Computed values

| Formula | Case | Theory | Remark | Result |
|---|---|---|---|---|
| HfO2/SiO2 on Si(001) | Si atom (bonded to 1 O at 1.68 Å and 3 Si at 2.39 to 2.54 Å; 1.3 Å from the defect's centre; 0.4 Å into the Si from the Si/SiO2 interface at the channel's lower face) at an O vacancy (charge 0; 0.2 Å into the Si from the Si/SiO2 interface at the channel's lower face) in a stack | HSE06 ΔSCF | atoms' shifts narrowly missed their lab check; one small model of the interface; the frozen core made Si's shifts 12% too large in test molecules | Si 2p BE shift (zero at the mean line inside defect-free Si) 1.31 eV |
| SiO2-covered 4H-SiC(11-20) | Si atom (bonded to 2 O at 1.62 to 1.84 Å and 2 C at 1.85 to 1.87 Å; 1.9 Å from the defect's centre; 0.7 Å into the 4H-SiC from the interface) at a C vacancy (charge +2; 0.8 Å into the 4H-SiC from the interface) in a stack | PBEsol ΔSCF on HSE06 geometries | atoms' shifts narrowly missed their lab check; one small model of the interface; atoms move off their sites; the frozen core made Si's shifts 12% too large in test molecules | Si 2p core-level shift relative to the mean binding energy inside defect-free 4H-SiC 2.59 eV; Si 2p ΔBE (initial-state part, ref. mean BE inside 4H-SiC without the defect) 2.17 eV; screening term in ΔE_B(Si 2p), with the mean line inside the defect-free 4H-SiC taken as zero 0.42 eV |
| fully strained Si0.5Ge0.5 on Si(001) | Si atom (bonded to 3 Si at 2.35 to 2.63 Å and 1 Ge at 2.40 Å; 2.1 Å from the defect's centre; 2.1 Å into the Si0.5Ge0.5 from the interface) at a Ge vacancy (charge -2; 3.5 Å into the Si0.5Ge0.5 from the interface) in a stack | HSE06 ΔSCF | atoms' shifts narrowly missed their lab check; one small model of the interface; the frozen core made Si's shifts 12% too large in test molecules | Si 2p CLS vs. the mean BE in the defect-free Si0.5Ge0.5 interior -0.72 eV |
| SiO2 on InGaZnO4 (both amorphous, model 2) | Si atom (bonded to 3 O at 1.59 to 1.64 Å and 1 F at 1.62 Å; bonded to the added F; 0.5 Å into the amorphous SiO2 from the interface) at an O vacancy with added H and F (charge +2; 0.9 Å into the amorphous InGaZnO4 from the interface) in a stack | PBEsol ΔSCF on HSE06 geometries | atoms' shifts narrowly missed their lab check; one small model of the interface; the frozen core made Si's shifts 12% too large in test molecules | ΔBE (Si 2p, same atom, with defect minus without) 1.53 eV; Si 2p binding-energy shift excluding final-state screening, vs. the same atom with no defect 1.37 eV; final-state (screening) contribution to the Si 2p binding energy shift relative to the same atom in the defect-free structure 0.16 eV |
| HfO2/SiO2 on Si0.75Ge0.25(001) strained to Si | Si atom (bonded to 1 H at 1.49 Å, 2 Si at 2.35 to 2.36 Å and 1 Ge at 2.40 Å; bonded to the added H; 1.5 Å into the Si0.75Ge0.25 from the Si0.75Ge0.25/SiO2 interface at the channel's upper face) at a Si vacancy with added H (charge 0; spin moment 1 μB; 2.7 Å into the Si0.75Ge0.25 from the Si0.75Ge0.25/SiO2 interface at the channel's upper face) in a stack | PBEsol ΔSCF on HSE06 geometries | atoms' shifts narrowly missed their lab check; one small model of the interface; the alloy is an ordered stand-in; the mean of any spin-split line; the frozen core made Si's shifts 12% too large in test molecules | ΔBE (Si 2p, same atom, with defect minus without) -0.12 eV |
| SiO2/Si0.75Ge0.25(001) system with the in-plane lattice parameter fixed to that of Si | Si atom (bonded to 2 Si at 2.34 to 2.36 Å and 1 Ge at 2.49 Å; 2.1 Å from the defect's centre; 7.8 Å into the Si0.75Ge0.25 from the interface) at a Si vacancy (charge -1; spin moment 1 μB; 8.9 Å into the Si0.75Ge0.25 from the interface) in a stack | HSE06 ΔSCF | atoms' shifts narrowly missed their lab check; one small model of the interface; the alloy is an ordered stand-in; the mean of any spin-split line; the frozen core made Si's shifts 12% too large in test molecules | ΔBE (Si 2p, same atom, with defect minus without) -0.61 eV |
| amorphous SiO2 with a monoclinic HfO2(001) overlayer | Si atom (bonded to 1 H at 1.46 Å and 3 O at 1.60 to 1.64 Å; bonded to the added H; 1.8 Å into the amorphous SiO2 from the interface) at interstitial H (charge -1; 3.1 Å into the amorphous SiO2 from the interface) in a stack | HSE06 ΔSCF | atoms' shifts narrowly missed their lab check; one small model of the interface; the frozen core made Si's shifts 12% too large in test molecules | Si 2p CLS vs. mean BE inside defect-free a-SiO2 -1.27 eV |
| Al1 As1 | Be_Al-Si_Al pair, charge 0, atom: Si with 4 As at 2.38 to 2.41 Å, part of the defect | PBEsol ΔSCF on r2SCAN geometries | such values missed their lab check; one k-point can split like atoms by about 0.3 eV; the frozen core may make Si's shifts 10 to 20% too large | Si 2p BE shift referenced to the silicon-on-aluminum defect with charge +1 -0.34 eV |
| ZrO2-on-SiO2 dielectric stack on the (001) surface of silicon | Si atom (bonded to 4 Si at 2.37 to 2.40 Å; 6.7 Å from the defect's centre; 1.6 Å into the Si from the Si/SiO2 interface at the channel's upper face) at interstitial H (charge -1; 2.7 Å into the amorphous SiO2 from the SiO2/ZrO2 interface nearest the channel's upper face) in a stack | r2SCAN ΔSCF on HSE06 geometries | atoms' shifts narrowly missed their lab check; one small model of the interface; the frozen core made Si's shifts 12% too large in test molecules | Si 2p BE shift (zero at the mean line inside defect-free Si) -0.10 eV |
| amorphous SiO2 layer between (001)-oriented TiN electrodes with an additional 1.7 oxygen atoms per square nanometre | Si atom (bonded to 3 O at 1.61 to 1.71 Å and 1 Si at 2.46 Å; 1.5 Å from the defect's centre; 3.0 Å into the amorphous SiO2 from the electrode's outer plane) at an O vacancy (3.9 Å into the amorphous SiO2 from the electrode's outer plane) in a stack | r2SCAN ΔSCF | atoms' shifts narrowly missed their lab check; one small model of the interface; the frozen core made Si's shifts 12% too large in test molecules | ΔBE (Si 2p, same atom, with defect minus without) -0.75 eV |
| SiO2 on the polar faces of GaN | Si atom (bonded to 3 O at 1.58 to 1.60 Å and 1 F at 1.68 Å; bonded to the added F; 2.0 Å into the amorphous SiO2 from the interface at the Ga face (0001) of GaN) at an O vacancy with added F (charge +1; 1.0 Å into the amorphous SiO2 from the interface at the Ga face (0001) of GaN) in a stack | HSE06 ΔSCF | atoms' shifts narrowly missed their lab check; one small model of the interface; the frozen core made Si's shifts 12% too large in test molecules | Si 2p CLS vs. mean BE inside defect-free a-SiO2 0.72 eV |
| 4H-SiC | Hg_Si center, 4H polytype, charge -2, on the Si site with 4 C at 1.89 to 1.90 Å, atom: Si with 4 C at 1.81 to 1.91 Å, 3.1 Å from the defect | r2SCAN ΔSCF | such values missed their lab check; the frozen core may make Si's shifts 10 to 20% too large | silicon 2p core-electron binding energy minus its value at the same site in the defect-free lattice -1.00 eV; Si 2p core-level binding energy shift relative to the average over Si sites in the perfect crystal -0.98 eV; initial-state component of the silicon 2p XPS chemical shift, referenced to the same crystallographic site in the defect-free host -0.99 eV; final-state contribution to the Si 2p core-level shift relative to the same site in the perfect crystal -0.01 eV |
| SiO2/Si0.5Ge0.5(001) system with the in-plane lattice parameter fixed to that of Si | Si atom (bonded to 3 O at 1.61 to 1.64 Å and 1 Si at 2.41 Å; 1.2 Å from the defect's centre; 3.3 Å into the amorphous SiO2 from the interface) at an O vacancy (charge 0; 2.7 Å into the amorphous SiO2 from the interface) in a stack | HSE06 ΔSCF | atoms' shifts narrowly missed their lab check; one small model of the interface; the alloy is an ordered stand-in; the frozen core made Si's shifts 12% too large in test molecules; includes this model's interface dipole | Si 2p CLS vs. the mean BE in the defect-free Si0.5Ge0.5 interior 3.12 eV |
| SiO2 on (001) silicon (model 3) | Si atom (bonded to 3 O at 1.63 to 1.65 Å and 1 Si at 2.53 Å; 1.3 Å from the defect's centre; 4.6 Å into the amorphous SiO2 from the interface) at an O vacancy (charge 0; 5.6 Å into the amorphous SiO2 from the interface) in a stack | PBEsol ΔSCF on HSE06 geometries | atoms' shifts narrowly missed their lab check; one small model of the interface; the frozen core made Si's shifts 12% too large in test molecules | ΔBE (Si 2p, same atom, with defect minus without) -0.57 eV; Si 2p binding-energy shift excluding final-state screening, vs. the same atom with no defect -0.03 eV; final-state (screening) contribution to the Si 2p binding energy shift relative to the same atom in the defect-free structure -0.54 eV |
| SiO2 on Si3N4 | Si atom (bonded to 3 O at 1.63 to 1.67 Å and 1 Si at 2.48 Å; 1.3 Å from the defect's centre; 5.3 Å into the amorphous SiO2 from the other interface) at an O vacancy (charge 0; 5.1 Å into the amorphous SiO2 from the interface) in a stack | PBEsol ΔSCF on HSE06 geometries | atoms' shifts narrowly missed their lab check; one small model of the interface; the frozen core made Si's shifts 12% too large in test molecules | ΔBE (Si 2p, same atom, with defect minus without) -0.54 eV; Si 2p binding-energy shift excluding final-state screening, vs. the same atom with no defect -0.04 eV; final-state (screening) contribution to the Si 2p binding energy shift relative to the same atom in the defect-free structure -0.50 eV |
| zinc-blende SiGe | Nb_Si center, an ordered alloy, charge +1, atom: Si with 4 Ge at 2.41 to 2.49 Å and 1 Nb at 3.17 Å, 3.2 Å from the defect | PBEsol ΔSCF on r2SCAN geometries | such values missed their lab check; one k-point can split like atoms by about 0.3 eV; the frozen core may make Si's shifts 10 to 20% too large | Si 2p XPS chemical shift relative to the defect-free host 0.31 eV |